DFT results

| Crystal | Space group | System | Method | Remark | Result |
|---|---|---|---|---|---|
| Co1 O6 P2 | P$\bar{3}$1m, No. 162 | - | LAK | not the ground state; doubtful: it includes the strain energy of another functional's geometry | heat of formation -2.02 eV atom⁻¹ |
| Al1 Sc2 Si2 | Immm, No. 71 | - | PBEsol | - | B$_{0}$ 107 GPa |
| Hf2Sn3S2Se8 | P3m1 | +1.5% biaxial strain in the (0001) plane | r2SCAN+D3(BJ) | - | E$_{strained}$ − E$_{unstrained}$ 4.868 meV per atom; mean in-plane stress σ$_{∥}$ (positive = tensile) 2.059 GPa |
| Cu4 Ti5 W1 | P4/mmm, No. 123 | on the lattice of Ti5WRu4 | r2SCAN | - | DOS within ~0.2 eV of E$_{F}$ 0.749 states/eV per atom; electron spin polarization in an energy window around E$_{F}$ 2.61 %; highest spin moment of any atom 0.726 Bohr magnetons |
| Ag1 Al1 Cu2 | P4/mmm, No. 123 | - | HSE06 | - | DOS within ~0.2 eV of E$_{F}$ 0.226 states/eV per atom; average Fermi velocity 13.51 10⁵ m/s |
| La4CoPdN4 | Cmmm | - | PBEsol+SOC | - | DOS within ~0.2 eV of E$_{F}$ 0.430 states/eV per atom; highest spin moment of any atom 1.323 Bohr magnetons; largest orbital moment magnitude on any atom 0.076 Bohr magnetons |
| Al5 Ni2 Rh1 Ru2 | R$\bar{3}$m, No. 166 | - | SevenNet-l3i5 (machine-learned potential) | - | B$_{0}$ 202 GPa |
| C6H21GaN3P | Cc | - | optPBE-vdW | doubtful | hole effective mass (harmonic mean over directions) 6.440 m_e |
| UNI | - | sheet | MACE-MPA-0 (machine-learned potential) | - | average two-dimensional elastic modulus E$_{2D}$ 96.15 N/m |
| Ba3 Ni1 O4 | R$\bar{3}$c, No. 167 | - | rigid-ion Morse (force field) | - | V/N 18.9 Å³/atom |
| Al3 B1 In1 N5 | Cm, No. 8 | - | r2SCAN | - | heat of formation -1.08 eV atom⁻¹ |
| Ba1 O8 Si1 V2 | P$\bar{3}$m1, No. 164 | - | TASK | - | electron effective mass m* 3.06 m_e |
| In2B2PSb3 | R3m | - | mBEEF | doubtful: it includes the strain energy of another functional's geometry | heat of formation 0.30 eV atom⁻¹ |
| Mo5Ru3Ni2 | Cm | at 10 GPa | LDA | - | DOS within ~0.2 eV of E$_{F}$ 0.925 states/eV per atom |
| AuAg4NiSn2 | Amm2 | - | r2SCAN | doubtful: it includes the strain energy of another functional's geometry | heat of formation 0.06 eV atom⁻¹ |
| Eu3 Sn1 Te5 Zn1 | R3m, No. 160 | at 2 GPa | vdW-DF2 | - | net magnetization 2.10 Bohr magnetons per atom |
| Cr6 Si1 W1 | Pm$\bar{3}$, No. 200 | - | SevenNet-0 (machine-learned potential) | - | lowest zone-centre optic mode frequency (negative when imaginary) 105.6 1/cm |
| Al2 Co1 Fe4 | R$\bar{3}$m, No. 166 | at 2 GPa | PBEsol | - | relative change in volume ΔV/V$_{0}$ -1.092 % |
| GeSc2S2Te2 | Imm2 | +0.75% uniaxial strain along [010] | PBEsol | - | E$_{strained}$ − E$_{unstrained}$ 0.614 meV per atom; longitudinal stress in uniaxial tension (+) or compression (−) 1.074 GPa |
| Cr3Si-type Mo$_{3}$Sn | - | - | PBEsol | - | V/N 16.2 Å³/atom |
| Bi6 Ce2 La1 Sn3 | C2/m, No. 12 | +1% uniaxial strain along [010] | HSE06 | - | DOS within ~0.4 eV of E$_{F}$ 0.717 states/eV per atom |
| S7 Sn5 | P$\bar{3}$m1, No. 164 | -0.8% biaxial strain in the (0001) plane | rev-vdW-DF2 | doubtful | E$_{strained}$ − E$_{unstrained}$ 0.743 meV per atom |
| Nb1 Pd4 Ta1 | Cmmm, No. 65 | +1% biaxial strain in the (001) plane | r2SCAN | - | unit-cell parameter a 4.800 Å; cell parameter along the b axis 8.501 Å; lattice constant c 4.719 Å; density 12.06 g/cm3; average distance from each atom to its closest neighbor 2.734 Å; shortest Nb nearest-neighbour distance 2.735 Å |
| RhC$_{6}$N$_{6}$H$_{3}$ | P$\bar{3}$1m, No. 162 | -2.4% biaxial strain in the (0001) plane | HSE06 | - | perpendicular strain ε$_{⊥}$ along the (0001) normal 2.783 % |